{"compound": "hexagonal La2O3", "system": "pair made of Y substituting for La and a vacancy on the O sublattice, charge +1, spin 1/2, on the O site with 6 La at a mean 2.73 Å, about Cs symmetry, nucleus: La with 7 O at 2.35 to 2.75 Å, 3.82 Å from the atom with the most spin", "method": "HSE06", "remark": "the isotropic part lacks core polarization", "A_iso(¹³⁹La) [MHz]": 10.6, "anisotropic HF constant b of ¹³⁹La (defined by A∥ = a + 2b) [MHz]": 0.16}